First-principles data

tetragonal InKCs<sub>4</sub>Te<sub>4</sub> [I-4, no. 82] / r²SCAN+rVV10 / net spin moment 0.00 Bohr magnetons per atom
In4AsP3 [I-42m] / r2SCAN meta-GGA / net spin moment 0.00 Bohr magnetons per atom
tetragonal PdHgCs<sub>2</sub>Cl<sub>6</sub> [P4/mmm, no. 123] / r²SCAN+rVV10 / net spin moment 0.00 Bohr magnetons per atom
rhombohedral Cd<sub>4</sub>NaAs<sub>3</sub> [R-3m, no. 166] / r2SCAN meta-GGA / net spin moment 0.00 Bohr magnetons per atom
rhombohedral Bi<sub>2</sub>TlRbS<sub>4</sub> [R-3m, no. 166] / r²SCAN+rVV10 / net spin moment 0.00 Bohr magnetons per atom
rhombohedral Ir<sub>2</sub>Sc<sub>3</sub> [R-3, no. 148] / r2SCAN meta-GGA / net spin moment 0.00 Bohr magnetons per atom
orthorhombic RhGdC<sub>2</sub> [Amm2, no. 38] / r2SCAN meta-GGA / net spin moment 1.75 Bohr magnetons per atom
Tl3NbS4 [I-43m] / r²SCANh / net spin moment 0.00 Bohr magnetons per atom
trigonal ZnNi<sub>2</sub>GeSi [P3m1, no. 156] / r2SCAN meta-GGA / net spin moment 0.00 Bohr magnetons per atom
rhombohedral FeAgCs<sub>2</sub>Br<sub>6</sub> [R-3m, no. 166] / r²SCAN+rVV10 / net spin moment 0.00 Bohr magnetons per atom
Mg2ZnP2 [P3m1] / r²SCAN+rVV10 / net spin moment 0.00 Bohr magnetons per atom
rhombohedral Y<sub>3</sub>Yb<sub>2</sub>P<sub>4</sub> [R-3m, no. 166] / r2SCAN meta-GGA (remark: the magnetic order is undecided) / net spin moment 0.14 Bohr magnetons per atom